Mn5Si3-type Ti$_{5}$Si$_{3}$, Hf dopant on a Ti site (Hf$_{\mathrm{Ti}}$) (8-fold site), 1/30 substitution by HSE => D(E) averaged from about 0.4 eV below to about 0.4 eV above E$_{F}$ 0.416 states/eV per atom
MgCo$_{6}$AsP$_{3}$ (P$\bar{6}$m2, hexagonal) by r²SCAN => D(E) averaged from about 0.4 eV below to about 0.4 eV above E$_{F}$ 0.589 states/eV per atom
Y$_{6}$VO$_{12}$ (R$\bar{3}$, rhombohedral), neutral Y vacancy defect (Va$_{\mathrm{Y}}$), 38-atom host supercell by r2SCAN+rVV10 => D(E) averaged from about 0.4 eV below to about 0.4 eV above E$_{F}$ 0.119 states/eV per atom, DOS spin polarization near E$_{F}$ -52.82 %, total magnetic moment per cell 5 μB, maximum local spin moment 0.720 μB
Ru7Rh2Ni (P3m1), Pt substituting for Rh (next to 6 Rh and 6 Ru), 16.7% Pt by GGA-PBEsol => D(E) averaged from about 0.4 eV below to about 0.4 eV above E$_{F}$ 1.015 states/eV per atom
gray tin (Sn), Te on a lattice site (Te$_{\mathrm{Sn}}$), 1/32 substitution by BEEF-vdW (remark: doubtful) => D(E) averaged from about 0.4 eV below to about 0.4 eV above E$_{F}$ 0.240 states/eV per atom
Rb$_{2}$VBr$_{6}$ (Fm$\bar{3}$m, cubic), neutral Rb self-interstitial (Rb$_{\mathrm{i}}$), 36-atom host supercell by r²SCAN => D(E) averaged from about 0.4 eV below to about 0.4 eV above E$_{F}$ 0.250 states/eV per atom, DOS spin polarization near E$_{F}$ 99.15 %, total magnetic moment per cell 5 μB, maximum local spin moment 1.339 μB
Sr$_{2}$Ag$_{3}$Zn (Fmmm, orthorhombic), Mg dopant on a Zn site (Mg$_{\mathrm{Zn}}$), 1/6 substitution by GGA-PBEsol => D(E) averaged from about 0.4 eV below to about 0.4 eV above E$_{F}$ 0.512 states/eV per atom
Mg$_{2}$VO$_{4}$ (Fd$\bar{3}$m, cubic), Na dopant on a Mg site (Na$_{\mathrm{Mg}}$), 1/8 substitution by GGA-PBEsol => D(E) averaged from about 0.4 eV below to about 0.4 eV above E$_{F}$ 0.362 states/eV per atom, DOS spin polarization near E$_{F}$ 95.92 %, total magnetic moment per cell 3 μB, maximum local spin moment 0.728 μB
Ta$_{2}$NbAl$_{9}$ (I4/mmm, tetragonal), neutral Al-on-Nb antisite defect (Al$_{\mathrm{Nb}}$), 48-atom host supercell by GGA-PBEsol => D(E) averaged from about 0.4 eV below to about 0.4 eV above E$_{F}$ 0.270 states/eV per atom
Ti7Nb3Ga3Sb3 (P-62m), neutral Ti vacancy (15-fold site), 32-atom cell by r2SCAN+SOC => D(E) averaged from about 0.4 eV below to about 0.4 eV above E$_{F}$ 0.752 states/eV per atom
V2Co2Au (P4/mbm) by r2SCAN+rVV10 => D(E) averaged from about 0.4 eV below to about 0.4 eV above E$_{F}$ 0.919 states/eV per atom
VNi$_{3}$RuSi$_{3}$ (I2$_{1}$2$_{1}$2$_{1}$, orthorhombic) by GGA-PBEsol => D(E) averaged from about 0.4 eV below to about 0.4 eV above E$_{F}$ 0.665 states/eV per atom, mixing energy relative to VRu$_{4}$Si$_{3}$ and VNi$_{4}$Si$_{3}$ in the P4/mmm structure 27.35 meV per atom
Ru3RhAl4 (P4/mmm), Cd substituting for Al (next to 4 Rh and 4 Ru), 1 in 16 by r²SCAN => D(E) averaged from about 0.4 eV below to about 0.4 eV above E$_{F}$ 0.590 states/eV per atom
BaGa$_{3}$Si (I4mm, tetragonal) by HSE12s => D(E) averaged from about 0.4 eV below to about 0.4 eV above E$_{F}$ 0.213 states/eV per atom
Nb2FeB2 (P4/mbm), neutral Fe-on-Nb antisite, 30-atom cell by r2SCAN+rVV10 => D(E) averaged from about 0.4 eV below to about 0.4 eV above E$_{F}$ 0.386 states/eV per atom, DOS spin polarization near E$_{F}$ 10.17 %, total magnetic moment per cell 14.99 μB, maximum local spin moment 2.796 μB
HfNi$_{4}$Al$_{3}$ (R$\bar{3}$m, rhombohedral) by SOGGA => D(E) averaged from about 0.4 eV below to about 0.4 eV above E$_{F}$ 0.529 states/eV per atom
MoSn$_{2}$O$_{6}$ (P4$_{2}$/mnm, tetragonal), F dopant on an O site (F$_{\mathrm{O}}$) (site 1 of 2), 1/24 substitution by GGA-PBEsol => D(E) averaged from about 0.4 eV below to about 0.4 eV above E$_{F}$ 0.361 states/eV per atom, DOS spin polarization near E$_{F}$ 8.15 %, total magnetic moment per cell 1.02 μB, maximum local spin moment 0.258 μB
Ru$_{5}$Sn$_{7}$ (I4mm, tetragonal) by HSE (remark: doubtful: the average over energy may be far from the value at the Fermi level itself, and can even change the other way) => D(E) averaged from about 0.4 eV below to about 0.4 eV above E$_{F}$ 0.514 states/eV per atom
MgCu$_{2}$O$_{3}$ (Pmmn, orthorhombic), P dopant on a Mg site (P$_{\mathrm{Mg}}$), 1/8 substitution by GGA-PBEsol => D(E) averaged from about 0.4 eV below to about 0.4 eV above E$_{F}$ 0.435 states/eV per atom
Mn2FePtNi4Pd4 (P1) by r2SCAN+rVV10 => D(E) averaged from about 0.4 eV below to about 0.4 eV above E$_{F}$ 0.543 states/eV per atom, DOS spin polarization near E$_{F}$ -45.33 %, maximum local spin moment 4.007 μB
V$_{2}$Pd$_{2}$C (R$\bar{3}$m, rhombohedral), neutral Pd vacancy defect (Va$_{\mathrm{Pd}}$), 35-atom host supercell by r²SCAN => D(E) averaged from about 0.4 eV below to about 0.4 eV above E$_{F}$ 0.868 states/eV per atom
Ir$_{6}$Cu$_{6}$Al$_{11}$Ga (Cm, monoclinic), far configuration by SOGGA => D(E) averaged from about 0.4 eV below to about 0.4 eV above E$_{F}$ 0.100 states/eV per atom
Ti7AgC8 (Fmmm), close pair by r²SCAN => D(E) averaged from about 0.4 eV below to about 0.4 eV above E$_{F}$ 0.256 states/eV per atom, pairwise interaction energy ΔE$_{int}$ (positive = repulsive) -0.090 eV
Mg2Sc3Pd3 (P63/mcm) by OFR2 => D(E) averaged from about 0.4 eV below to about 0.4 eV above E$_{F}$ 0.752 states/eV per atom